First-principles data

Formula; Case; Theory; Remark; Result
freestanding HfO2 membrane with (100) faces and 6 cation layers, derived from the monoclinic P21/c polymorph; biaxial strain ε = +1.5%, bare surfaces; one-shot HSE06 on r2SCAN+rVV10 orbitals and geometries; "this method missed its lab check; the k-mesh can miss a band edge"; ionisation energy (from the bulk band edge, mean of both faces) 8.73 eV
free-standing (101) slab of tetragonal (P42/nmc) Hf0.5Zr0.5O2 with 3 cation layers; Miller indices referred to a 3.6 × 3.6 × 5.2 Å cell, alternating Hf and Zr planes, clean surface; one-shot HSE06 on r2SCAN+rVV10 orbitals and geometries; "this method missed its lab check; it may have no barrier to the lower form; only metastable; the k-mesh can miss a band edge"; "ionisation energy (from the bulk band edge, face with the higher vacuum level) 8.38 eV; ionisation energy (from the bulk band edge, face with the lower vacuum level) 8.34 eV"